Simulation summary

crystal & space group & functional & remark & result \\
\hline
BeP$_{2}$N$_{4}$ & R$\bar{3}$ & HSE06 & - & ion-clamped dielectric constant 4.12; refractive index 2.03; refractive index anisotropy (Δn) 0.024; reflectance in the transparent region below the gap 0.115; electronic contribution to the polarizability 7.88 Å³ per formula unit \\
AlPtO$_{4}$ & I4$_{1}$md & HSE06 & - & ion-clamped dielectric constant 16.3; refractive index 4.04; refractive index anisotropy (Δn) 1.049; reflectance in the transparent region below the gap 0.364; electronic contribution to the polarizability 11.8 Å³ per formula unit \\
FeZrF6 & Immm & r²SCAN+U and HSE06 & has imaginary modes & ion-clamped dielectric constant 2.05; ionic dielectric constant ε$_{ion}$ 3.81; refractive index 1.43; refractive index anisotropy (Δn) 0.010; reflectance in the transparent region below the gap 0.031; electronic contribution to the polarizability 8.39 Å³ per formula unit \\
GaScLa$_{2}$O$_{6}$ & P2$_{1}$/c & r2SCAN & - & ion-clamped dielectric constant 4.63; ionic dielectric constant ε$_{ion}$ 23.2; refractive index 2.15; refractive index anisotropy (Δn) 0.036; reflectance in the transparent region below the gap 0.133; electronic contribution to the polarizability 16.4 Å³ per formula unit \\